r2SCAN on rescaled RPBE geometries gives the bound vacancy–phosphorus pair in cobalt in Fm-3m (ferromagnetic host with equilibrated vacancies, in 1 bar PH3 + 1 bar H2, compound phases excluded) (remark: not checked against measurements; this functional tends to overestimate metals' moments; beyond the dilute limit, so only a formal value) a log10 of the phosphorus solubility (atoms per host atom) at 100 °C of 4.1, a log10 of the phosphorus solubility (atoms per host atom) at 400 °C of 3.0 and a log10 of the phosphorus solubility (atoms per host atom) at 800 °C of 2.6.

DFT (r2SCAN) predicts that the bound vacancy–phosphorus pair in titanium in P6_3/mmc (equilibrium vacancies, 1 bar PH3 + 1 bar H2, compound formation excluded) (remark: not checked against measurements; beyond the dilute limit, so only a formal value) has a log10 of the phosphorus solubility (atoms per host atom) at 100 °C of 26.5, a log10 of the phosphorus solubility (atoms per host atom) at 400 °C of 15.3 and a log10 of the phosphorus solubility (atoms per host atom) at 800 °C of 10.2.

DFT (r2SCAN) gives interstitial P in NbSi2 in P6222 (under 1 bar of P2, if no compound forms) (remark: not checked against measurements) a log10 of the phosphorus solubility (atoms per host atom) at 100 °C of -33.2, a log10 of the phosphorus solubility (atoms per host atom) at 400 °C of -20.8 and a log10 of the phosphorus solubility (atoms per host atom) at 800 °C of -15.0.

DFT (r2SCAN) gives P trapped at a vacancy in Ta in Im-3m (vacancies in equilibrium, under 1 bar of P2, if no compound forms) (remark: not checked against measurements; beyond the dilute limit, so only a formal value) a log10 of the phosphorus solubility (atoms per host atom) at 100 °C of 16.9, a log10 of the phosphorus solubility (atoms per host atom) at 400 °C of 7.7 and a log10 of the phosphorus solubility (atoms per host atom) at 800 °C of 3.6.